Task: estimate the BEEF-vdW result for a Ta$_{Zr}$ center in Zr$_{2}$Ni$_{2}$GeSb in Fdd2 (sublattice concentration 1/8) (remark: doubtful: it includes the strain energy of another functional's geometry).
Answer: ΔE$_{sub}$ 2.04 eV

Q: What does PET-OMat-S (machine-learned potential) give for a Ga$_{Sn}$ center in Ba$_{5}$In$_{2}$Sn in Fmmm (sublattice concentration 1/4)?
A: The ΔE$_{sub}$ is 1.17 eV.

Q: What does r2SCAN meta-GGA give for a Re$_{W}$ center in CaWO$_{4}$ in C2/c (sublattice concentration 1/4)?
A: The ΔE$_{sub}$ is 3.11 eV.

Q: What does r2SCAN+D3(BJ)+SOC give for a Sc$_{Hf}$ center in HfPtSi in Pnma (sublattice concentration 1/8) (remark: doubtful: it includes the strain energy of another functional's geometry)?
A: The ΔE$_{sub}$ is -0.22 eV.

Q: What does DFT (PBEsol) give for Ir substituting for Zn in ZnMoO4 in P2/c (1 in 4)?
A: The ΔE$_{sub}$ is 3.03 eV.

Task: estimate the r2SCAN meta-GGA result for a Br$_{F}$ center (site 1 of 5) in NaHf$_{2}$VF$_{11}$ in C2/m (sublattice concentration 1/22).
Answer: ΔE$_{sub}$ 3.80 eV

Q: What does OFR2 give for a Sb$_{Ge}$ center in Cr$_{3}$Ge in Pm$\bar{3}$n (sublattice concentration 1/8) (remark: doubtful: it includes the strain energy of another functional's geometry)?
A: The ΔE$_{sub}$ is 1.53 eV.

Task: estimate the SevenNet-l3i5 (machine-learned potential) result for Na substituting for Ta in Ta2O5 in Cmmm (1 in 8).
Answer: ΔE$_{sub}$ 11.67 eV